First-principles data

HSE06 gives an In–vacancy defect pair (In_Si–Va_Si) in Si (charge -2, spin 1/2, about C2h symmetry, nucleus: Si with 3 Si at 2.34 to 2.39 Å and 1 In at 2.83 Å, with the most spin, mean of 4 alike) a N↑ − N↓ in the atom's Voronoi cell of 0.157 electrons, a s-projected spin magnetization within the atom's PAW sphere of 0.019 electrons and a p contribution to the site's PAW-sphere spin magnetisation of 0.056 electrons.